First-principles data

At the r²SCAN level, SnTi3Se8 (P-4) (remark: doubtful: it includes the strain energy of another functional's geometry) shows an E_form of -0.86 eV/atom.

At the GFN1-xTB (tight binding) level, Al2PAs (R3m) (+2.4% biaxial strain in the (0001) plane) shows a strain energy Es of 10.55 meV per atom and an avg. in-plane stress (+ = tension) of 3.149 GPa.

According to SevenNet-l3i5 (machine-learned potential), ScLaCaO4 (#107) (remark: without LO-TO splitting) has a highest-frequency Γ mode without LO–TO splitting of 687 1/cm.

At the GGA-PBEsol level, Al4InScN6 (#8) (-1.5% biaxial strain in the (010) plane) shows a mean atomic volume of 11.5 Å³/atom.